| crystal | system | method | remark | result |
|---|---|---|---|---|
| a-In–Ga–Zn–O with cation ratio In:Ga:Zn = 2:1:1 | O atom (bonded to 2 In and 2 Zn at 1.99 to 2.23 Å), defect-free, quenched sample 8 | HSE06 on r2SCAN geometries | such values missed their lab check; a learned potential made the glass; the sign means little, as η is near 1 | oxygen-17 quadrupolar coupling C_Q -1.85 MHz |
| amorphous GaZnO_x (Ga/Zn = 2/1) | O atom (bonded to 2 Ga and 1 Zn; 2.81 Å from the defect) at interstitial H (charge -1; as H on metal; nearest metals Ga at 1.5 Å, Ga at 2.5 Å, Ga at 2.8 Å, Ga at 3.0 Å and Ga at 3.1 Å) | HSE06 on r2SCAN geometries | such values missed their lab check; a learned potential made the glass; usually not the lowest form at this charge | oxygen-17 quadrupolar coupling C_Q 4.86 MHz |
| amorphous In2O3 (a-In2O3) | O atom (bonded to 3 In; 2.65 Å from the defect) at an O vacancy with one H 2.5 Å away (charge -1; as H on metal; the missing O was bonded to 3 In; the metals nearest to the vacant site are In at 1.7 Å, In at 2.0 Å, In at 2.5 Å, In at 3.3 Å and In at 4.0 Å) | r²SCAN | such values missed their lab check; a learned potential made the glass; it may ionize in a larger cell; metals trap two of the electrons, and in HSE06 such forms are almost never as stable as charge +1 | oxygen-17 quadrupolar coupling C_Q 5.28 MHz; asymmetry parameter of the nuclear quadrupole interaction 0.84 |
| amorphous InGaO_x (In/Ga = 2/1) | O atom (bonded to 3 In and 1 Ga; 2.90 Å from the defect) at an O vacancy holding one H (charge -1; as H on metal; the missing O was bonded to 2 In and 2 Ga; nearest metals In at 1.9 Å, Ga at 2.1 Å, In at 2.2 Å, Ga at 2.3 Å and Ga at 3.4 Å) | HSE06 on r2SCAN geometries | such values missed their lab check; a learned potential made the glass; it may ionize in a larger cell; metals trap two of the electrons, and in HSE06 such forms are almost never as stable as charge +1; includes a lasting rearrangement of the glass | oxygen-17 quadrupolar coupling C_Q -3.21 MHz |
| amorphous GaZnO_x (Ga/Zn = 1/1) | O atom (bonded to 1 Ga and 2 Zn; 3.27 Å from the defect) at an O vacancy (charge +2; the missing O was bonded to 3 Ga; nearest metals Ga at 1.8 Å, Ga at 1.8 Å, Ga at 2.3 Å, Zn at 3.3 Å and Zn at 3.4 Å) | LAK on r2SCAN geometries | such values missed their lab check; a learned potential made the glass; includes a lasting rearrangement of the glass | oxygen-17 quadrupolar coupling C_Q 4.12 MHz |
| amorphous GaZnO_x (Ga/Zn = 1/5) | O atom (bonded to 1 Ga and 2 Zn; 2.92 Å from the defect) at interstitial H (charge -1; as H on metal; nearest metals Zn at 1.6 Å, Zn at 1.7 Å, Ga at 3.3 Å, Zn at 3.4 Å and Zn at 3.5 Å) | r²SCAN | such values missed their lab check; a learned potential made the glass; usually not the lowest form at this charge; includes a lasting rearrangement of the glass | oxygen-17 quadrupolar coupling C_Q 6.43 MHz; asymmetry parameter of the nuclear quadrupole interaction 0.68 |
| amorphous InGaO_x (In/Ga = 1/5) | O atom (bonded to 1 In and 2 Ga; 2.84 Å from the defect) at interstitial H (charge -1; as H on metal; nearest metals Ga at 1.6 Å, In at 2.0 Å, In at 3.3 Å, Ga at 3.4 Å and Ga at 3.5 Å) | LAK on r2SCAN geometries | such values missed their lab check; a learned potential made the glass; usually not the lowest form at this charge | oxygen-17 quadrupolar coupling C_Q 4.81 MHz |
| a-In–Ga–Zn–O with cation ratio In:Ga:Zn = 3:1:2 | O atom (bonded to 1 In, 1 Ga and 1 Zn; 2.86 Å from the defect) at an O vacancy holding one H (charge -1; as H on metal; the missing O was bonded to 1 In and 3 Zn; nearest metals Zn at 1.7 Å, Zn at 1.9 Å, In at 2.0 Å, Zn at 2.1 Å and Zn at 3.3 Å) | LAK on r2SCAN geometries | such values missed their lab check; a learned potential made the glass; it may ionize in a larger cell; metals trap two of the electrons, and in HSE06 such forms are almost never as stable as charge +1 | oxygen-17 quadrupolar coupling C_Q 5.09 MHz |
| amorphous InGaZnO4 (a-InGaZnO4) | O atom (neighbours Ga at 1.82 Å (which has 4 O), Ga at 1.89 Å (4 O), In at 2.12 Å (6 O); 2.58 Å from the defect) at interstitial H (charge -1; as H on metal; nearest metals Ga at 1.7 Å, Zn at 1.7 Å, Zn at 2.7 Å, Ga at 3.3 Å and Ga at 3.3 Å) | r²SCAN | such values missed their lab check; a learned potential made the glass; usually not the lowest form at this charge; includes a lasting rearrangement of the glass | oxygen-17 quadrupolar coupling C_Q 5.12 MHz; asymmetry parameter of the nuclear quadrupole interaction 0.75 |
| a-In–Ga–Zn–O with cation ratio In:Ga:Zn = 2:1:3 | O atom (bonded to 1 In, 1 Ga and 2 Zn; 2.76 Å from the defect) at an O vacancy holding one H (charge -1; as H on metal; the missing O was bonded to 2 In, 1 Ga and 1 Zn; nearest metals In at 2.0 Å, In at 2.2 Å, Zn at 2.5 Å, Ga at 3.0 Å and Zn at 3.1 Å) | r²SCAN | such values missed their lab check; a learned potential made the glass; metals trap two of the electrons, and in HSE06 such forms are almost never as stable as charge +1; the sign means little, as η is near 1 | oxygen-17 quadrupolar coupling C_Q 2.10 MHz; asymmetry parameter of the nuclear quadrupole interaction 0.99 |
| amorphous InGaO_x (In/Ga = 3/1) | O atom (bonded to 1 In and 2 Ga; 2.55 Å from the defect) at an O vacancy holding one H (charge +1; as H on metal; the missing O was bonded to 2 In and 2 Ga; nearest metals Ga at 1.9 Å, In at 2.3 Å, Ga at 2.4 Å, In at 2.5 Å and Ga at 3.4 Å) | r²SCAN | such values missed their lab check; a learned potential made the glass; the structure isn't a minimum in HSE06; includes a lasting rearrangement of the glass; the sign means little, as η is near 1 | oxygen-17 quadrupolar coupling C_Q 5.03 MHz; asymmetry parameter of the nuclear quadrupole interaction 1 |
| amorphous Ga2O3 (a-Ga2O3) | O atom (bonded to 3 Ga at 1.90 to 1.95 Å), defect-free, quenched sample 8 | r²SCAN | such values missed their lab check; a learned potential made the glass | oxygen-17 quadrupolar coupling C_Q 6.13 MHz; asymmetry parameter of the nuclear quadrupole interaction 0.61 |